DFT results

At the DFT (PBEsol) level, the niobium nitride Nb2N3 (space group P-4m2) shows a crystal density of 7.49 g/cm³, a decomposition energy ΔEd (compound minus competing phases) of 32 meV/atom and a DOS(EF) of 0.23 per eV per atom.
At the r2SCAN+rVV10 level, the copper indium selenide CuIn3Se5 (space group Pm) shows a crystal density of 5.68 g/cm³, a decomposition energy ΔEd (compound minus competing phases) of 0 meV/atom and an energy of cohesion of 3.46 eV atom⁻¹.
At the HSEsol level, Cs16TlAg8Bi7Br48 (space group Fm-3m) shows a crystal density of 5.05 g/cm³ and a decomposition energy ΔEd (compound minus competing phases) of -2 meV/atom.
According to r2SCAN+rVV10, AgBa4SbTe2 (space group P4/mmm) has a crystal density of 5.02 g/cm³ and an energy of cohesion of 3.85 eV atom⁻¹.
According to r2SCAN meta-GGA, Zr2ScKO2N2 (space group R3m) has a crystal density of 5.24 g/cm³, a decomposition energy ΔEd (compound minus competing phases) of 49 meV/atom, an energy of cohesion of 6.38 eV atom⁻¹ and a DOS(EF) of 0.17 per eV per atom.
At the r2SCAN meta-GGA level, PbSnO2F4 (space group P-1) shows a crystal density of 6.70 g/cm³, a decomposition energy ΔEd (compound minus competing phases) of 202 meV/atom and an energy of cohesion of 3.86 eV atom⁻¹.
According to r2SCAN+rVV10, ScO4N (space group I4) has a crystal density of 2.84 g/cm³ and an energy of cohesion of 5.17 eV atom⁻¹.
According to r2SCAN+rVV10, the strontium cadmium germanide SrCdGe (space group Pnma) has a crystal density of 5.99 g/cm³, a decomposition energy ΔEd (compound minus competing phases) of -45 meV/atom, an energy of cohesion of 3.02 eV atom⁻¹ and a DOS(EF) of 0.10 per eV per atom.
At the r2SCAN meta-GGA level, In3AgPdRh4Mn3 (space group P4/nmm) shows a crystal density of 9.89 g/cm³, a decomposition energy ΔEd (compound minus competing phases) of 8 meV/atom, an energy of cohesion of 4.26 eV atom⁻¹ and a DOS(EF) of 0.25 per eV per atom.
According to r2SCAN meta-GGA, Cu3Zn2TaO6 (space group C2/m) has a crystal density of 6.94 g/cm³, a decomposition energy ΔEd (compound minus competing phases) of 63 meV/atom and an energy of cohesion of 4.89 eV atom⁻¹.
At the r2SCAN+rVV10 level, NaNO3 (space group P21/m) shows a crystal density of 2.43 g/cm³, a decomposition energy ΔEd (compound minus competing phases) of 31 meV/atom and an energy of cohesion of 3.91 eV atom⁻¹. Measurements on NaNO3 (R-3c) find a density of 2.27 g/cm³ (293 K) and a cohesive energy of 1795.4 kJ/mol (enthalpy of atomisation at 298.15 K).
At the r2SCAN meta-GGA level, the nickel ruthenium boride NiRu7B16 (space group Imm2) shows a crystal density of 7.34 g/cm³, a decomposition energy ΔEd (compound minus competing phases) of 47 meV/atom, an energy of cohesion of 6.40 eV atom⁻¹ and a DOS(EF) of 0.26 per eV per atom.
According to r2SCAN meta-GGA, the titanium tantalum carbide Ti3TaC4 (space group Pm-3m) has a crystal density of 7.43 g/cm³, a decomposition energy ΔEd (compound minus competing phases) of 0 meV/atom, an energy of cohesion of 7.52 eV atom⁻¹ and a DOS(EF) of 0.21 per eV per atom.
According to r2SCAN+rVV10, HfSe2S (space group P21/m) has a crystal density of 6.87 g/cm³, a decomposition energy ΔEd (compound minus competing phases) of -7 meV/atom and an energy of cohesion of 5.07 eV atom⁻¹.
According to r2SCAN meta-GGA, the hafnium zirconium oxide Hf3ZrO (space group Cm) has a crystal density of 11.49 g/cm³, a decomposition energy ΔEd (compound minus competing phases) of 59 meV/atom, an energy of cohesion of 6.67 eV atom⁻¹ and a DOS(EF) of 0.53 per eV per atom.
According to r2SCAN meta-GGA, the calcium lutetium germanide Ca3Lu2Ge5 (space group Cmcm) has a crystal density of 6.03 g/cm³, a decomposition energy ΔEd (compound minus competing phases) of 26 meV/atom, an energy of cohesion of 4.21 eV atom⁻¹ and a DOS(EF) of 0.35 per eV per atom.
At the r2SCAN meta-GGA level, Mo2Tc2C3 (space group P-6m2) shows a crystal density of 9.34 g/cm³, a decomposition energy ΔEd (compound minus competing phases) of 22 meV/atom and a DOS(EF) of 0.30 per eV per atom.
At the r2SCAN meta-GGA level, ThPd8 intermetallic (space group I4/mmm) shows a crystal density of 12.15 g/cm³, a decomposition energy ΔEd (compound minus competing phases) of -8 meV/atom, an energy of cohesion of 4.79 eV atom⁻¹ and a DOS(EF) of 0.63 per eV per atom.
At the r2SCAN meta-GGA level, the strontium cadmium tin oxide Sr4CdSn11O16 (space group P1) shows a crystal density of 5.77 g/cm³, a decomposition energy ΔEd (compound minus competing phases) of 101 meV/atom and an energy of cohesion of 4.60 eV atom⁻¹.
At the r2SCAN meta-GGA level, SnTi3C2 MAX phase (space group P6_3/mmc) shows a crystal density of 5.97 g/cm³, a decomposition energy ΔEd (compound minus competing phases) of -16 meV/atom, an energy of cohesion of 6.32 eV atom⁻¹ and a DOS(EF) of 0.33 per eV per atom. Experiment gives SnTi3C2 (P63/mmc) a density of 5.95 g/cm³ (theoretical density from lattice parameters).
According to r2SCAN meta-GGA, the lithium scandium fluoride Li5ScF8 (space group P4_332) has a crystal density of 2.67 g/cm³, a decomposition energy ΔEd (compound minus competing phases) of 22 meV/atom and an energy of cohesion of 4.82 eV atom⁻¹.
At the r2SCAN+rVV10 level, CmSb12As11Te36 (space group Cm) shows a crystal density of 6.24 g/cm³, a decomposition energy ΔEd (compound minus competing phases) of 28 meV/atom and an energy of cohesion of 2.80 eV atom⁻¹.
According to r2SCAN meta-GGA, Al6Ga4Mg3Sr4Li3N15 (space group P1) has a crystal density of 4.20 g/cm³ and an energy of cohesion of 4.51 eV atom⁻¹.
According to r2SCAN meta-GGA, Cu3Ti2TaO8 (space group C2/m) has a crystal density of 5.57 g/cm³ and an energy of cohesion of 5.93 eV atom⁻¹.